HSE06 hybrid DFT predicts that F-site Cl (Cl_F) in rhombohedral aluminum fluoride (atoms exchanged with reservoirs of the pure elements) (remark: not checked against measurements) has a formation energy with Fermi level in mid gap of 4.18 eV, a most stable charge with Fermi level in mid gap of 0.00 e, a formation energy with Fermi level at valence band top (charge +2) of 0.81 eV, a formation energy with Fermi level at valence band top (charge +1) of 1.88 eV and a formation energy with Fermi level at valence band top (charge 0) of 4.18 eV.
rev-vdW-DF2 with HSE06 band edges gives Mg-site As (As_Mg) in sellaite (magnesium fluoride) (atoms exchanged with reservoirs of the pure elements) (remark: not checked against measurements) a formation energy with Fermi level in mid gap of 6.61 eV and a most stable charge with Fermi level in mid gap of 1 e.
r2SCAN with HSE06 band edges predicts that Zr-site Au (Au_Zr) in HZO (HfZrO₄) (space group No. 2) (ordered alloy, chemical potentials referenced to the elemental phases) (remark: not checked against measurements) has a formation energy with Fermi level in mid gap of 11.56 eV and a most stable charge with Fermi level in mid gap of -1 e.
r2SCAN with HSE06 band edges gives N-site As (As_N) in Al₃YN₄ (space group No. 8) (ordered compound, not a random alloy, Wyckoff site 2a, 4 × Al at d_avg = 2.02 Å, Δμi = 0 for every element i (relative to the pure element)) (remark: a lower state may be missing; not checked against measurements) a formation energy with Fermi level in mid gap of 1.33 eV and a most stable charge with Fermi level in mid gap of 0.00 e.